Simulation summary

compound; space group; theory; remark; ΔE_mix vs. Pnma Sr3SiO and Pnma Sr3GeO [meV per atom]
Sr6SiGeO2; Pmn2_1, orthorhombic; PBE0-1/3; doubtful: it includes the strain energy of another functional's geometry; -0.098